We ran rigid-ion Morse (force field) on α-quartz silicon(IV) oxide and found that its energy relative to the rutile structure is -258.9 meV/atom.
We ran PBEsol on rutile tin(IV) oxide (space group P4_2/mnm, no. 136) (initial symmetry Pnnm) and found that its energy relative to the rutile structure is 0.000 meV/atom.
When GeO2 (space group Fm-3m) is calculated with LDA (remark: doubtful: it includes the strain energy of another functional's geometry), the energy relative to the rutile structure is 673.6 meV/atom.